Simulation summary

We ran PBEsol ΔSCF on r2SCAN+rVV10 geometries on a C atom (bonded to H, N and C; one of 2 alike) of intact adsorbed pyridine on bare, unpassivated amorphous InGaZnO₄ (coverage 0.86 × 10¹⁴ cm⁻²) (remark: not checked against measurements; one small patch, and a learned potential made the glass) and found that its core-level C 1s binding-energy shift (relative to C bonded to H, N and C in gaseous pyridine) is 0.43 eV.

When a C atom (in C6H16HfN2; bonded to 3 H and C; one of 2 alike) of the adsorbed product of the step O-H* + O-Hf(NEtMe)3* → (O)2Hf(NEtMe)2* + HNEtMe (earlier: Hf(NEtMe)4 binds at O-H and loses NEtMe as HNEtMe) on amorphous SiO₂ surface with OH at an areal density of 4.1 nm⁻² (coverage 0.69 × 10¹⁴ cm⁻²) is calculated with PBEsol ΔSCF on r2SCAN+rVV10 geometries (remark: not checked against measurements; one small patch, and a learned potential made the glass; the surface is metastable, as it has a lower form; the product may have lower forms), the C 1s CLS (ref.: C bonded to 3 H and 1 C in gaseous Hf(NMeEt)4) is -0.30 eV.

We ran PBEsol ΔSCF on r2SCAN+rVV10 geometries on a C atom (in C2H6Ga; bonded to 3 H and Ga; one of 2 alike) of the adsorbed product of the step O-H* + GaMe3 → O-GaMe2* + CH4 on hydroxylated α-Al₂O₃(0001) (15.3 bridging OH/nm²) (coverage 0.73 × 10¹⁴ cm⁻²) (remark: not checked against measurements; the product may have lower forms) and found that its C 1s CLS (ref.: C bonded to 3 H and Ga in GaMe3 gas) is -1.37 eV.

When a C atom (in C12H33HfN4; bonded to 3 H and C; C-C 1.51 Å) of reacted Hf(NEtMe)4 (turned into C12H33HfN4 (with H from the slab, on O)) on Si(100)-(2×1):H,OH with one of each on every dimer and all OH along the same edge of the row (coverage 0.42 × 10¹⁴ cm⁻²) is calculated with PBEsol ΔSCF on r2SCAN+rVV10 geometries (remark: not checked against measurements; other products may be lower), the C 1s CLS (ref.: C bonded to 3 H and 1 C in gaseous Hf(NMeEt)4) is -0.44 eV.

We ran RPBE ΔSCF on r2SCAN+rVV10 geometries on a C atom (bonded to 3 H and C) of intact adsorbed EtCOOH on bare Ir(111) (coverage 0.98 per nm²) (remark: not checked against measurements; the hole is probably overscreened in this small cell) and found that its C 1s core-level shift vs. C bonded to 3 H and C in gaseous propanoic acid (adsorbate-free surface work function added) is -0.14 eV.

We ran RPBE ΔSCF on r2SCAN+rVV10 geometries on a C atom (bonded to H, N and 2 C; one of 2 alike) of intact adsorbed SiH3(NiPr2) on bare Mo(110) surface (coverage 0.89 × 10¹⁴ cm⁻²) (remark: not checked against measurements; at best metastable, as a reacted form is lower) and found that its core-level C 1s binding-energy shift (relative to C bonded to H, N and 2 C in gaseous SiH3(NiPr2), after adding the adsorbate-free surface's work function) is -1.12 eV.

When a C atom (bonded to H, C and N; one of 2 alike) of intact adsorbed 1,3-dimethylimidazol-2-ylidene on H/Ru(0001) (1 ML, fcc hollow) (coverage 0.99 × 10¹⁴ cm⁻²) is calculated with RPBE ΔSCF on r2SCAN+rVV10 geometries (remark: not checked against measurements; at best metastable, as a reacted form is lower; the hole is probably overscreened in this small cell; a charge-transfer final state, so the main line may lie higher), the core-level C 1s binding-energy shift (relative to C bonded to H, C and N in gaseous IMe, after adding the adsorbate-free surface's work function) is -0.07 eV.

When a pair made of a hydrogen interstitial and substitutional tin in diamond (C) (charge +1, atom: C with 1 H at 1.03 Å, 3 C at 1.55 Å and 1 Sn at 1.95 Å, 1.0 Å from the defect) is calculated with r2SCAN ΔSCF (remark: such values missed their lab check; it made C-H's shift too negative), the C 1s binding energy shift with respect to the pristine bulk is 0.57 eV.

We ran HSE06 ΔSCF on r2SCAN+rVV10 geometries on a C atom (in C5H7O2; bonded to 3 H and C; one of 2 alike) of reacted acetylacetone (enol) (split into C5H7O2 (on Hf) and H (on N)) on aminated m-HfO₂(001) with 3.8 bridging NH₂/nm² and 3.8 bridging OH/nm² (coverage 0.95 × 10¹⁴ cm⁻²) (remark: not checked against measurements; the surface is metastable, as it has a lower form; other products may be lower) and found that its EB(C 1s) − EB(C 1s of C bonded to 3 H and C in gaseous Hacac, 1.50 Å from its heavy neighbor) is -0.84 eV.

We ran HSE06 ΔSCF on r2SCAN+rVV10 geometries on a C atom (in C5H15N2Si; bonded to 3 H and Si) of the adsorbed product of the step N-H* + SiMe2(NMe2)2 → N-SiMe(NMe2)2* + CH4 on β-Si3N4(0001) with 6.0 NH2 and 6.0 NH per nm² (coverage 0.67 per nm²) (remark: not checked against measurements; the product may have lower forms) and found that its ΔBE(C 1s) relative to C bonded to 3 H and 1 Si in Me2Si(NMe2)2(g) is -1.36 eV.